O12 Pt1 Y6 in R-3 (at 300 K) was studied in r²SCAN, where its a-axis phonon thermal conductivity κph equals 3.9 W/(m·K), its κ_lat (b axis) equals 3.9 W/(m·K) and its lattice part of the thermal conductivity along c equals 4.6 W/(m·K).

Within r²SCAN, Y2GeO5 (yttrium oxyorthogermanate) in C2/c (at 600 K) is found to have a phonon thermal conductivity of 2.0 W/(m·K), a κ_lat without phonon-isotope scattering of 2.0 W/(m·K), a lattice thermal conductivity at a grain size of 100 nm of 1.8 W/(m·K), a lattice heat diffusivity of 0.72 mm²/s, a volumetric specific heat at constant volume of 2.71 MJ/(m³ K) and a heat-capacity-weighted anharmonic phonon linewidth as a percentage of frequency of 4.8.

Ca1 P2 Sr2 in Cmc21 (at 600 K) was studied in r2SCAN+rVV10, where its a-axis phonon thermal conductivity κph equals 1.2 W/(m·K), its κ_lat (b axis) equals 0.97 W/(m·K) and its lattice part of the thermal conductivity along c equals 0.98 W/(m·K).

Within r²SCAN, Hf1 Na2 O7 Si2 in P-1 (at 300 K) is found to have an a-axis phonon thermal conductivity κph of 2.2 W/(m·K), a κ_lat (b axis) of 2.0 W/(m·K) and a lattice part of the thermal conductivity along c of 1.9 W/(m·K).

Within r2SCAN+rVV10, Ba3 Se7 Th1 in Imm2 (at 300 K) is found to have a phonon thermal conductivity of 1.5 W/(m·K), a κ_lat without phonon-isotope scattering of 1.5 W/(m·K), a lattice thermal conductivity at a grain size of 100 nm of 1.1 W/(m·K), a lattice heat diffusivity of 1.2 mm²/s, a volumetric specific heat at constant volume of 1.28 MJ/(m³ K) and a heat-capacity-weighted anharmonic phonon linewidth as a percentage of frequency of 1.8.

Within r²SCAN, cubic barium stannate (at 300 K) is found to have a phonon thermal conductivity of 8.4 W/(m·K), a κ_lat without phonon-isotope scattering of 8.5 W/(m·K), a lattice thermal conductivity at a grain size of 100 nm of 6.1 W/(m·K), a lattice heat diffusivity of 3.5 mm²/s, a volumetric specific heat at constant volume of 2.43 MJ/(m³ K) and a heat-capacity-weighted anharmonic phonon linewidth as a percentage of frequency of 2.3. When it is measured, the thermal conductivity is 9.7 W/(m K) (cubic, ceramic, 298 K).

Al1 Cr2 In1 O6 in R3 (at 300 K) was studied in r2SCAN+U, where its a-axis phonon thermal conductivity κph equals 16 W/(m·K), its κ_lat (b axis) equals 16 W/(m·K) and its lattice part of the thermal conductivity along c equals 16 W/(m·K).

Within r²SCAN, N3 W1 Y1 in Pm (at 600 K) is found to have an a-axis phonon thermal conductivity κph of 7.1 W/(m·K), a κ_lat (b axis) of 11 W/(m·K) and a lattice part of the thermal conductivity along c of 6.9 W/(m·K).

Bi2 Mn1 O8 Ru1 in Cmmm (at 300 K) was studied in r2SCAN+U (remark: metallic, and in good metals electrons carry most of the heat; the lattice part leaves out scattering by electrons, so may be too high), where its a-axis phonon thermal conductivity κph equals 9.3 W/(m·K), its κ_lat (b axis) equals 6.4 W/(m·K) and its lattice part of the thermal conductivity along c equals 8.8 W/(m·K).

Within r2SCAN+rVV10, Ag1 Nd3 Se7 Si1 in P63 (at 600 K) is found to have an a-axis phonon thermal conductivity κph of 0.77 W/(m·K), a κ_lat (b axis) of 0.77 W/(m·K) and a lattice part of the thermal conductivity along c of 1.2 W/(m·K).

NbO2 (niobium dioxide) in I41/a (at 600 K) was studied in r²SCAN, where its phonon thermal conductivity equals 4.5 W/(m·K), its κ_lat without phonon-isotope scattering equals 4.5 W/(m·K), its lattice thermal conductivity at a grain size of 100 nm equals 3.6 W/(m·K), its lattice heat diffusivity equals 1.4 mm²/s, its volumetric specific heat at constant volume equals 3.28 MJ/(m³ K) and its heat-capacity-weighted anharmonic phonon linewidth as a percentage of frequency equals 4.2.

As1 Ca1 O6 Ta1 in P-31c (at 600 K) was studied in r²SCAN, where its phonon thermal conductivity equals 2.9 W/(m·K), its κ_lat without phonon-isotope scattering equals 2.9 W/(m·K), its lattice thermal conductivity at a grain size of 100 nm equals 2.4 W/(m·K), its lattice heat diffusivity equals 0.97 mm²/s, its volumetric specific heat at constant volume equals 3.04 MJ/(m³ K) and its heat-capacity-weighted anharmonic phonon linewidth as a percentage of frequency equals 4.2.

ZnMnCr2O6 in R3 (at 300 K) was studied in r2SCAN+U, where its a-axis phonon thermal conductivity κph equals 14 W/(m·K), its κ_lat (b axis) equals 14 W/(m·K) and its lattice part of the thermal conductivity along c equals 13 W/(m·K).

Ag1 O5 Se2 in C2/c (at 300 K) was studied in r2SCAN+rVV10, where its phonon thermal conductivity equals 2.1 W/(m·K), its κ_lat without phonon-isotope scattering equals 2.1 W/(m·K), its lattice thermal conductivity at a grain size of 100 nm equals 1.7 W/(m·K), its lattice heat diffusivity equals 0.97 mm²/s, its volumetric specific heat at constant volume equals 2.17 MJ/(m³ K) and its heat-capacity-weighted anharmonic phonon linewidth as a percentage of frequency equals 2.7.

Within r2SCAN+rVV10, Cd1 In1 Sb1 Se1 in R3m (at 600 K) is found to have a phonon thermal conductivity of 2.5 W/(m·K), a κ_lat without phonon-isotope scattering of 2.5 W/(m·K), a lattice thermal conductivity at a grain size of 100 nm of 1.6 W/(m·K), a lattice heat diffusivity of 1.9 mm²/s, a volumetric specific heat at constant volume of 1.30 MJ/(m³ K) and a heat-capacity-weighted anharmonic phonon linewidth as a percentage of frequency of 5.6.

As1 Co1 V1 in Pnma (at 300 K) was studied in r²SCAN, where its phonon thermal conductivity equals 16 W/(m·K), its κ_lat without phonon-isotope scattering equals 16 W/(m·K), its lattice thermal conductivity at a grain size of 100 nm equals 10 W/(m·K), its lattice heat diffusivity equals 5.4 mm²/s, its volumetric specific heat at constant volume equals 2.91 MJ/(m³ K) and its heat-capacity-weighted anharmonic phonon linewidth as a percentage of frequency equals 0.45.

Ag1 Ca1 La1 Te3 in P21/m (at 300 K) was studied in r2SCAN+rVV10, where its phonon thermal conductivity equals 1.4 W/(m·K), its κ_lat without phonon-isotope scattering equals 1.4 W/(m·K), its lattice thermal conductivity at a grain size of 100 nm equals 1.0 W/(m·K), its lattice heat diffusivity equals 1.1 mm²/s, its volumetric specific heat at constant volume equals 1.30 MJ/(m³ K) and its heat-capacity-weighted anharmonic phonon linewidth as a percentage of frequency equals 3.2.

Within r²SCAN, F1 Li1 N8 Si4 Sr4 in P4nc (at 600 K) is found to have an a-axis phonon thermal conductivity κph of 2.9 W/(m·K), a κ_lat (b axis) of 2.9 W/(m·K) and a lattice part of the thermal conductivity along c of 4.0 W/(m·K).

Within r2SCAN+U, FeTi2O2(PO4)2 in P21/c (at 300 K) is found to have a phonon thermal conductivity of 3.7 W/(m·K), a κ_lat without phonon-isotope scattering of 3.7 W/(m·K), a lattice thermal conductivity at a grain size of 100 nm of 3.0 W/(m·K), a lattice heat diffusivity of 1.6 mm²/s, a volumetric specific heat at constant volume of 2.37 MJ/(m³ K) and a heat-capacity-weighted anharmonic phonon linewidth as a percentage of frequency of 2.2.

Td-tungsten ditelluride (at 300 K) was studied in r2SCAN+rVV10, where its a-axis phonon thermal conductivity κph equals 12 W/(m·K), its κ_lat (b axis) equals 15 W/(m·K) and its lattice part of the thermal conductivity along c equals 1.2 W/(m·K).

As1 Cd1 P1 Sn1 in R3m (at 600 K) was studied in r2SCAN+rVV10 (remark: metallic, and in good metals electrons carry most of the heat; the lattice part leaves out scattering by electrons, so may be too high), where its phonon thermal conductivity equals 4.1 W/(m·K), its κ_lat without phonon-isotope scattering equals 4.1 W/(m·K), its lattice thermal conductivity at a grain size of 100 nm equals 2.4 W/(m·K), its lattice heat diffusivity equals 2.7 mm²/s, its volumetric specific heat at constant volume equals 1.52 MJ/(m³ K) and its heat-capacity-weighted anharmonic phonon linewidth as a percentage of frequency equals 3.1.

Be1 Se2 Zn1 in Cm (at 600 K) was studied in r²SCAN, where its a-axis phonon thermal conductivity κph equals 6.8 W/(m·K), its κ_lat (b axis) equals 8.5 W/(m·K) and its lattice part of the thermal conductivity along c equals 6.7 W/(m·K).

Y2Ti2O5Te2 in I4/mmm (at 600 K) was studied in r2SCAN+rVV10 (remark: metallic, and in good metals electrons carry most of the heat; the lattice part leaves out scattering by electrons, so may be too high), where its phonon thermal conductivity equals 3.0 W/(m·K), its κ_lat without phonon-isotope scattering equals 3.0 W/(m·K), its lattice thermal conductivity at a grain size of 100 nm equals 2.4 W/(m·K), its lattice heat diffusivity equals 1.4 mm²/s, its volumetric specific heat at constant volume equals 2.20 MJ/(m³ K) and its heat-capacity-weighted anharmonic phonon linewidth as a percentage of frequency equals 6.5.

Within r2SCAN+rVV10, MgTe (magnesium telluride) in P63/m (at 300 K) is found to have an a-axis phonon thermal conductivity κph of 1.3 W/(m·K), a κ_lat (b axis) of 1.3 W/(m·K) and a lattice part of the thermal conductivity along c of 3.2 W/(m·K).